Calculated properties

PET-OMAD-S (machine-learned potential) run on Al2Ga4BAs7 (R3m) finished: bulk elastic modulus = 70 GPa
PET-MAD-S 1.6 (machine-learned potential) run on CdGeN2 (I-42d) finished: lowest zone-centre optic mode frequency (negative when imaginary) = 118.4 cm^-1
HSE06 hybrid DFT run on SbVO4 (I4_1/amd) finished: computed band gap = 2.46 eV
MACE-MPA-0 (machine-learned potential) run on Ge3C5 (P1) finished: Hill shear modulus = 41.83 GPa, isotropic Young's modulus in the Voigt–Reuss–Hill (VRH) scheme = 110.0 GPa, Poisson's ratio (Voigt–Reuss–Hill average) = 0.315, aggregate compressional wave velocity VP = 5.649 km s⁻¹, polycrystalline shear wave velocity = 2.937 km s⁻¹, θD^el = 428.6 K
HSE06 hybrid DFT run on SnThK2S4 (P2/m) (remark: doubtful: it includes the strain energy of another functional's geometry) finished: formation enthalpy = -1.50 eV per atom
rVV10 run on CoAsO4 (C2/m), -2.4% biaxial strain in the (100) plane finished: computed band gap = 1.29 eV
r2SCAN meta-GGA run on GaAlSb2 (I-42d) finished: V/N = 29.2 A^3/atom
HISS run on CdMn4Se4Te (Cm) (remark: not the ground state) finished: computed band gap = 1.78 eV
r2SCAN meta-GGA run on SnGe5S2Te4 (Cm), uniaxially strained by +2% along [100] finished: elastic strain energy = 1.167 meV/atom, axial stress under uniaxial loading (tensile positive) = 0.663 GPa
HSE06 hybrid DFT run on Pd4InGaAl4 (C2/m), -3% uniaxial strain along [001] finished: V/N = 16.5 A^3/atom
M06-2X run on BiNaSSe (R3m) finished: computed minimum direct band gap = 4.550 eV
GGA-PBEsol run on InGa5B2P8 (R3m), on the lattice of InGa5B2As8 (remark: without LO-TO splitting) finished: highest Γ-point phonon frequency = 644 cm^-1
TM run on RbKNa2Se2 (P4mm) finished: formation enthalpy = -1.15 eV per atom
GGA-PBEsol run on BaSiP2O8 (C2/m) finished: V/N = 12.4 A^3/atom
r2SCAN meta-GGA run on ordered Ta2Ge0.5Si0.5N (P-6m2), with the lattice vectors of V4GeSiN2 finished: mean nearest-neighbour distance = 2.181 angstrom, mean bond length between the Ta site and its 3 nearest neighbours = 2.083 angstrom
HSE06 hybrid DFT run on ordered CsAgSe0.5Te0.5 (P4mm) finished: computed minimum direct band gap = 1.731 eV